Calculated properties

amorphous HfO2 with 6.7 OH per nm², reaction O-H* + Hf(NO3)4 → O-Hf(NO3)3* + HNO3 at a full inhibitor layer of acetic acid (bound by AcOH + OH* → C2H3O2* + H2O; 6.7 per nm²), less one molecule per cell,, 1.19 nm² cell / ωB97M-V//r2SCAN+rVV10 (remark: not checked against measurements; a surface atom is drawn up, over an unknown barrier; one patch of a glass that a learned potential made) / reaction energy from the separated reactants to the adsorbed products -0.85 eV / E(separated products) − E(separated reactants) -0.34 eV
a-SiO$_{2}$ (4.1 OH/nm²), reaction [C7H5O2]* + HfCl4 → Cl* + [C7H5O2]HfCl3 at a full inhibitor layer of benzoic acid (bound by PhCOOH + OH* → C7H5O2* + H2O; 3.4 per nm²), A = 1.45 nm², P = 10 Pa / transition-state theory on HSE06-D3(BJ)//r2SCAN+rVV10 (remark: not checked against measurements; an unconfirmed saddle; one patch of a glass that a learned potential made; the slab has a lower form; with estimated vibrations) / activation energy of the reaction from the adsorbed state, from the local Arrhenius slope at 250 °C 1.32 eV / common logarithm of the forward reaction rate coefficient (per second, from the adsorbed state) at 250 °C 0.4 / log10 of the reverse rate constant in s⁻¹ at 250 °C 5.6 / log10 γ (γ = reaction probability per collision) at 250 °C -7.4
unpassivated (010)-oriented NiSi (Pnma axes, with b the smallest lattice constant), reaction Ru(tmm)(CO)3 → Ru(tmm)(CO)2* + CO* (Ru(tmm)(CO)3 = tricarbonyl(trimethylenemethane)ruthenium) at a full inhibitor layer of butanethiol (bound by BuSH → C4H9S* + H*; 4.4 per nm²), A = 1.13 nm², P = 10 Pa / transition-state theory on rev-vdW-DF2//r2SCAN+rVV10 (remark: not checked against measurements; a by-product's leaving isn't counted; the product can fall back, so it assumes a further step that takes 1 s; the slab has a lower form; with estimated vibrations) / base-10 logarithm of the per-site net rate in s⁻¹ at 150 °C, assuming no competing reactions -31.9 / base-10 logarithm of the per-site net rate in s⁻¹ at 250 °C, assuming no competing reactions -28.8 / base-10 logarithm of the per-site net rate in s⁻¹ at 350 °C, assuming no competing reactions -26.7
a-Al$_{2}$O$_{3}$ (7.2 OH/nm²), bis(acetylacetonato)dioxomolybdenum adsorbed on a full inhibitor layer of acetic acid (bound by AcOH + OH* → C2H3O2* + H2O; 5.4 per nm²), less one molecule per cell,, A = 1.11 nm², P = 10 Pa / transition-state theory on r2SCAN+rVV10 (remark: not checked against measurements; one patch of a glass that a learned potential made; the reference layer relaxed to a lower form; the slab has a lower form; with estimated vibrations) / log10 θ$_{eq}$ of the intact molecule at 250 °C, neglecting reactions -4.0
bare Ru(10-10), bis(ethylcyclopentadienyl)ruthenium adsorbed on a full inhibitor layer of (dimethylamino)trimethylsilane (bound by SiMe3(NMe2) → SiC5H14N* + ½ H2; 2.2 per nm²), less one molecule per cell,, 0.92 nm² cell / transition-state theory on rev-vdW-DF2//r2SCAN+rVV10 (remark: not checked against measurements; crowded by its periodic images; its electronic state is in doubt; r2SCAN+rVV10's magnetism here may be an artefact; with estimated vibrations) / Arrhenius parameter E$_{a}$ of molecular desorption at 250 °C 1.03 eV / log10[k$_{des}$,mol (s⁻¹)] at 150 °C 5.9 / log10[k$_{des}$,mol (s⁻¹)] at 250 °C 8.3 / log10[k$_{des}$,mol (s⁻¹)] at 350 °C 9.9
bare W(110), reaction SiH2(NEt2)2 → SiH(NEt2)2* + H* (SiH2(NEt2)2 = bis(diethylamino)silane) at a full inhibitor layer of aniline (bound by aniline → C6H6N* + ½ H2; 2.7 per nm²), less one molecule per cell,, 1.48 nm² cell, gas at 10 Pa / transition-state theory on optB88-vdW//r2SCAN+rVV10 (remark: not checked against measurements; an unconfirmed saddle; assumes that the H is carried off; with estimated vibrations) / base-10 logarithm of the per-site net rate in s⁻¹ at 150 °C, assuming no competing reactions 4.3 / base-10 logarithm of the per-site net rate in s⁻¹ at 250 °C, assuming no competing reactions 4.2 / base-10 logarithm of the per-site net rate in s⁻¹ at 350 °C, assuming no competing reactions 4.2
TiN(111) with θ(O) = 1 at the next N sites and θ(H) = 1/3 on top of the O, (1,3-cyclohexadiene)(p-cymene)ruthenium adsorbed, simulation cell cross-section 0.93 nm² / transition-state theory on r2SCAN+rVV10 (remark: not checked against measurements; crowded by its periodic images) / Arrhenius parameter E$_{a}$ of molecular desorption at 250 °C 1.24 eV / log10 of the prefactor of molecular desorption in s⁻¹ at 250 °C 18.4 / log10[k$_{des}$,mol (s⁻¹)] at 150 °C 3.6 / log10[k$_{des}$,mol (s⁻¹)] at 250 °C 6.4 / log10[k$_{des}$,mol (s⁻¹)] at 350 °C 8.3 / log10[k$_{des}$,mol (s⁻¹)] at 450 °C 9.7
amorphous MoO$_{3}$ surface bearing 4.1 OH groups per square nanometer, a model of the native oxide on Mo metal, reaction [C2H5O]* + MoO2Cl2 → Cl* + [C2H5O]MoO2Cl at a full inhibitor layer of ethanol (bound by EtOH + OH* → C2H5O* + H2O; 3.4 per nm²), less one molecule per cell,, A = 1.46 nm², P = 10 Pa / transition-state theory on ωB97M-V//r2SCAN+rVV10 (remark: not checked against measurements; from a constrained structure, not a true saddle; one patch of a glass that a learned potential made; the constraint may raise the top; the products lie above the transition state; with estimated vibrations) / activation energy of the reaction from the adsorbed state, from the local Arrhenius slope at 400 °C 0.18 eV / common logarithm of the forward reaction rate coefficient (per second, from the adsorbed state) at 400 °C 11.9 / log10 γ (γ = reaction probability per collision) at 400 °C -1.2